Simulation summary

Compound, Symmetry, Case, Theory, Remark, Result, observed
ordered Mg1.5Zn0.5SiO4, "Cm, monoclinic", "+3% uniaxial strain along [001], other dimensions held", HSE06+BSE, -, lowest direct exciton binding energy 0.642 eV; index of refraction at 589 nm (excitons included) 1.862, -
Mg2Sn2GeO8, "C2, monoclinic", -, SevenNet-l3i5 (machine-learned potential), -, volume 12.2 Å^3/atom, -
ordered Zr0.5Hf0.5N, "Pmma, orthorhombic", -, DFT-PBEsol, -, room-temperature resistivity 14.3 uOhm cm, -
Ti5NbCN5, "P3m1, trigonal", -, GFN1-xTB (tight binding), -, volume 8.7 Å^3/atom, -
Ru3Ga, Fm-3m, -, hybrid DFT (HSE06), without LO-TO splitting, top zone-centre optical mode 212 cm-1, -
LaCo2In2B, P4/mmm, -, optB88-vdW, -, magnetic moment 0.22 μB/atom, -
Ba2CuO2F, "R-3m, rhombohedral", "+2% biaxial strain in the (0001) plane, other dimensions held", DFT-PBEsol, -, static ε_r 16.4, -
YVS4, "I41/a, tetragonal", -, DFT (r2SCAN), -, electron effective mass m* 1.41 m_0, -
Ba2Mg2As2O, I4/mmm, -, hybrid DFT (HSE06), -, calculated minimum direct band gap 1.024 eV, -
HfZrCO, "P4/mmm, tetragonal", -, PET-OMAD-S (machine-learned potential), -, elastic modulus C44 80.35 GPa; Voigt-Reuss-Hill Poisson ratio ν_VRH 0.276; longitudinal sound velocity v_l (polycrystalline) 5.979 km s⁻¹; aggregate shear-wave velocity V_S 3.324 km s⁻¹; elastic Debye temperature θ_D 481.3 K, -
ordered Zr0.5Ti0.5Cu2In, "P4/mmm, tetragonal", -, OFR2, -, "near-Fermi-level density of states (DOS, window half-width ≈ 0.2 eV) 0.409 states/eV per atom", -
Ba2MgSi, Amm2, on the lattice of Ba2AlSi, DFT (r2SCAN), -, average nearest-neighbor distance 3.057 Å; average nearest-neighbor distance at the 2-coordinate Mg site 2.628 Å, -
Hf3TiIn, "Imm2, orthorhombic", +3% uniaxial strain along [100], N12, -, volume 20.6 Å^3/atom, -
2H-NbS2, "P63/mmc, hexagonal", +2.25% shear strain between [1-100] and [0001], rVV10, -, "near-Fermi-level density of states (DOS, window half-width ≈ 0.2 eV) 0.960 states/eV per atom; strain energy per atom 0.438 meV/atom; shear stress component 0.311 GPa", -
AlN, -, +3% shear strain between [1-100] and [11-20], r2SCANh, -, calculated minimum direct band gap 5.639 eV, "unstrained AlN (wurtzite, P63mc): band gap = 6.2 eV (298 K)"
Hf4Nb4AlIn, Cmmm, -, DFT (r2SCAN), -, ΔH_f -0.16 eV per atom, -
CN, Pnnm, +2.4% biaxial strain in the (010) plane, mBJ, doubtful: the cell may not be fully relaxed, calculated minimum direct band gap 4.914 eV, -
CsSnGaF6, "P1, triclinic", -1.2% uniaxial strain along [001], CAM-B3LYP, doubtful: this method may have relaxed the cell to another structure than the given one, lowest optical-branch frequency at the BZ center (negative for an imaginary mode) 19.84 cm-1, -
Tl2HgSiSe4, I-42m, -, rev-vdW-DF2, -, ΔH_f -0.23 eV per atom, -
Rh2ZnAl, Fm-3m, "+2% uniaxial strain along [001], other dimensions held", MACE-MPA-0 (machine-learned potential), without LO-TO splitting, top zone-centre optical mode 269 cm-1, -
WTeCl4, P-1, -, PET-OMAD-S+D3(BJ) (machine-learned potential), without LO-TO splitting, top zone-centre optical mode 377 cm-1, -
ordered ZnS0.4Se0.2Te0.4, "R3m, rhombohedral", +0.5% uniaxial strain along [1-100], DFT (r2SCAN), -, volume 23.7 Å^3/atom, -
ordered NaIn0.5Ga0.5S2, "I-4, tetragonal", -, SCAN, -, calculated E_gap 2.78 eV, -
Co4GaSn3, Pmmm, -, DFT (r2SCAN), -, mass density 9.539 g/cm³; average nearest-neighbor distance 2.604 Å; unit-cell edge length a 3.085 Å; b 4.316 Å; lattice constant c 8.650 Å; average distance between Sn and its 8 nearest neighbours 2.666 Å, -